Simulation summary

Q: What does r²SCAN+rVV10 give for cubic Rb2SnCl6 (Fm-3m)?
A: The DOS effective mass of electrons mde is 0.48 m0, the m*e along the lightest axis is 0.50 m0, the m*e along the heaviest axis is 0.50 m0, the splitting between the lowest and next conduction bands at the conduction band minimum is 3.54 eV, the density of states effective mass of holes mdh is 7.63 m0 and the mh* along the lightest direction is 2.01 m0.

Task: estimate the VASP (PBEsol with hybrid band edges) result for zinc-doped GaAs with a dopant concentration of 10^20.4 cm⁻³, grown at 700 °C and anion share 1.
Answer: log₁₀ of the free-hole density nh in cm⁻³ 20.06, acceptor binding energy 0.0223 eV, log₁₀ solid solubility (cm⁻³) 19.75 and supersaturation Δμ 0.222 eV

Task: estimate the PySCF (PBE-D3) result for CH3SH adsorbed on a Sn–Ge dimer of the Ge(100) surface under −3% strain.
Answer: binding energy for molecular adsorption 0.685 eV, H-transfer activation energy Ea 0.312 eV, binding energy of the dissociated state 1.65 eV and energy released on dissociation 0.964 eV

Q: What does r²SCAN+rVV10 give for monoclinic RhZrTe4 (P2/m)?
A: The volume per atom is 28.0 Å³/atom.

Task: estimate the DFT (r2SCAN) result for tetragonal CaUCoSi6 (P4mm).
Answer: ΔEf -0.29 eV per atom

Task: estimate the evGW0 from r²SCAN result for Mg4ZnO5 (I4/m).
Answer: minimum vertical QP gap in eigenvalue-only self-consistent GW with fixed W (evGW0) 7.25 eV

Q: What does r²SCAN+rVV10 give for hexagonal KMgCl3 (P63/mmc)?
A: The volume per atom is 24.9 Å³/atom.

Q: What does spin-polarised PBE give for a Σ5(310) boundary in iron decorated with carbon and molybdenum?
A: The solute segregation energy is -0.992 eV per solute, the grain boundary embrittling potency is -0.483 eV per solute, the segregation energy of the most weakly bound solute is -0.325 eV and the GB expansion is 0.934 Å.

Q: What does DFT (r2SCAN) give for the (331) surface of Os2TaAl (Fm-3m)?
A: The surface energy σ is 3.49 J m-2.

Q: What does DFT (r2SCAN) give for tetragonal KLaPtO4 (P-421m)?
A: The ΔEf is -1.92 eV per atom.

Q: What does a learned potential, on a structure that the potential relaxed and DFT didn't give for rhombohedral Pr3Y3Pd12Ga4 (R3m)?
A: The mean atomic volume of the structure optimised with a machine-learned potential and not with DFT is 18.98 Å³/atom, the formation energy from a machine-learning potential on its own relaxed structure without DFT relaxation is -0.880 eV per atom and the MLIP energy above competing phases (MLIP-relaxed structure, no DFT relaxation) is 46 meV/atom.

Task: estimate the DFT (r2SCAN) result for rhombohedral La3AsS3 (R3c).
Answer: net magnetization 0.00 μ_B/atom